Q: What does HSE06 give for Ag<sub>2</sub>AuGaF<sub>6</sub> (space group #12) (remark: doubtful: it includes the strain energy of another functional's geometry)?
A: The E<sub>f</sub> is -1.67 eV atom⁻¹.

Q: What does BLYP give for Br₄Cl₂Cs₂Ir (space group I4/mmm) (remark: doubtful: it includes the strain energy of another functional's geometry)?
A: The E<sub>f</sub> is -1.27 eV atom⁻¹.

Q: What does LAK give for Ti<sub>2</sub>MoCo (space group #225) (remark: doubtful: it includes the strain energy of another functional's geometry)?
A: The E<sub>f</sub> is -0.11 eV atom⁻¹.

Q: What does PET-OMAD-S+D3(BJ) (machine-learned potential) give for ordered ZnS<sub>0.125</sub>Se<sub>0.25</sub>Te<sub>0.625</sub> (space group #25)?
A: The E<sub>f</sub> is -0.43 eV atom⁻¹.

Q: What does MACE-MPA-0 (machine-learned potential) give for NbCrB<sub>2</sub> (space group #38)?
A: The E<sub>f</sub> is -0.55 eV atom⁻¹.

Q: What does LDA give for Hf<sub>6</sub>MoSi (space group #200)?
A: The E<sub>f</sub> is -0.10 eV atom⁻¹.

Task: estimate the SG4 result for Ca<sub>2</sub>ZrPt<sub>7</sub>P<sub>3</sub> (space group #119).
Answer: E<sub>f</sub> -1.03 eV atom⁻¹

Q: What does PBEsol give for Co<sub>4</sub>Cu<sub>5</sub> (space group #139)?
A: The E<sub>f</sub> is 0.14 eV atom⁻¹.